Calculated properties

a collision-limit estimate on CCSD(T)//PBE0-D3(BJ) run on gas-phase reaction MgCp(OMe) → MgCp + OMe (remark: not checked against measurements) finished: upper bound on log10(k∞/s⁻¹) at 200 °C = -26.6, upper bound on log10(k∞/s⁻¹) at 300 °C = -18.8, upper bound on log10(k∞/s⁻¹) at 400 °C = -13.3
a collision-limit estimate on r2SCAN-D4//PBE0-D3(BJ) run on gas-phase reaction CuCp(NCMe) → CuCp + MeCN, NCMe: acetonitrile (remark: not checked against measurements) finished: upper bound on log10(k∞/s⁻¹) at 200 °C = -3.6, upper bound on log10(k∞/s⁻¹) at 300 °C = 0.0, upper bound on log10(k∞/s⁻¹) at 400 °C = 2.6
a collision-limit estimate on ωB97M(2)//PBE0-D3(BJ) run on the gas-phase reaction [Ga(SiH3)3]2 → 2 Ga(SiH3)3 (remark: not checked against measurements) finished: upper bound on log10(k∞/s⁻¹) at 200 °C = 9.5, upper bound on log10(k∞/s⁻¹) at 300 °C = 11.2, upper bound on log10(k∞/s⁻¹) at 400 °C = 12.4
a collision-limit estimate on ωB97M-V//PBE0-D3(BJ) run on gas-phase reaction In(C5Me5) → In + C5Me5 (remark: not checked against measurements; spin-orbit coupling is treated only roughly) finished: upper bound on log10(k∞/s⁻¹) at 200 °C = -13.1, upper bound on log10(k∞/s⁻¹) at 300 °C = -7.9, upper bound on log10(k∞/s⁻¹) at 400 °C = -4.3
a collision-limit estimate on ωB97M(2)//PBE0-D3(BJ) run on gas-phase reaction Pt(CO)3(PF3) → Pt(CO)2(PF3) + CO (remark: not checked against measurements) finished: upper bound on log10(k∞/s⁻¹) at 200 °C = 10.4, upper bound on log10(k∞/s⁻¹) at 300 °C = 11.8
a collision-limit estimate on ωB97M-V//PBE0-D3(BJ) run on gas-phase reaction TaF5(NCMe) → TaF5 + MeCN, NCMe: acetonitrile (remark: not checked against measurements) finished: upper bound on log10(k∞/s⁻¹) at 200 °C = 7.0, upper bound on log10(k∞/s⁻¹) at 300 °C = 8.8, upper bound on log10(k∞/s⁻¹) at 400 °C = 10.0
a collision-limit estimate on ωB97M(2)//PBE0-D3(BJ) run on gas-phase reaction Ta(CF3)Cl4 → TaCl4 + CF3 (remark: not checked against measurements) finished: upper bound on log10(k∞/s⁻¹) at 300 °C = 0.5
a collision-limit estimate on PBE0-D3(BJ) run on gas-phase reaction [InMe2F]2 → 2 InMe2F (remark: not checked against measurements) finished: upper bound on log10(k∞/s⁻¹) at 200 °C = -1.1, upper bound on log10(k∞/s⁻¹) at 300 °C = 2.4
a collision-limit estimate on PBE0-D3(BJ) run on the gas-phase reaction W(SiMe3)F5 → WF5 + SiMe3 (remark: not checked against measurements) finished: upper bound on log10(k∞/s⁻¹) at 200 °C = -0.7, upper bound on log10(k∞/s⁻¹) at 300 °C = 2.9
a collision-limit estimate on CCSD(T)//PBE0-D3(BJ) run on gas-phase reaction Sn(allyl)2 → Sn(allyl) + allyl (remark: not checked against measurements; the program warned about an electronic state) finished: upper bound on log10(k∞/s⁻¹) at 200 °C = -1.1
a collision-limit estimate on CCSD(T)//PBE0-D3(BJ) run on gas-phase reaction Ti(OMe)3(OiPr) → Ti(OMe)3 + OiPr (remark: not checked against measurements) finished: upper bound on log10(k∞/s⁻¹) at 200 °C = -25.4, upper bound on log10(k∞/s⁻¹) at 300 °C = -17.4, upper bound on log10(k∞/s⁻¹) at 400 °C = -11.8
a collision-limit estimate on CCSD(T)//PBE0-D3(BJ) run on gas-phase reaction NbF5(NCMe) → NbF5 + MeCN, NCMe: acetonitrile (remark: not checked against measurements) finished: upper bound on log10(k∞/s⁻¹) at 200 °C = 7.7, upper bound on log10(k∞/s⁻¹) at 300 °C = 9.4, upper bound on log10(k∞/s⁻¹) at 400 °C = 10.5